Calculated properties

Ho2O3 [P-3m1]
functional: r²SCAN
electron mass (in the ab plane): 0.75 m_e
electron mass (along c): 1.0 m_e

Ag3TiF7 [R3m]
functional: r²SCAN
electron mass (in the ab plane): 0.82 m_e
electron mass (along c): 0.58 m_e

Sm2ThS5 [Pnma]
functional: r²SCAN
electron mass (along b): 0.56 m_e
electron mass (along a): 0.72 m_e
electron mass (along c): 1.2 m_e

Rb4ScSbCl12 [P4/mmm]
functional: r2SCAN+rVV10
electron mass (in the ab plane): 1.4 m_e
electron mass (along c): 2.8 m_e

K3La2SmS6 [C2/m]
functional: r2SCAN+rVV10
electron mass (along b): 0.62 m_e
electron mass (at 6° from a): 0.63 m_e
electron mass (at 6° from the normal to the ab plane): 0.71 m_e

C5H8N2O3 [P2_1]
functional: r2SCAN+rVV10
electron mass (at 10° from c): 3.1 m_e
electron mass (along b): 3.8 m_e
electron mass (at 10° from the normal to the bc plane): 9.4 m_e

Ba2AgGaS4 [P2_1/c]
functional: r2SCAN+rVV10
electron mass (at 3° from a): 0.36 m_e
electron mass (at 3° from the normal to the ab plane): 0.61 m_e
electron mass (along b): 0.75 m_e

CsTl2InCl6 [R-3]
functional: r2SCAN+rVV10
electron mass (in the ab plane): 2.9 m_e
electron mass (along c): 6.3 m_e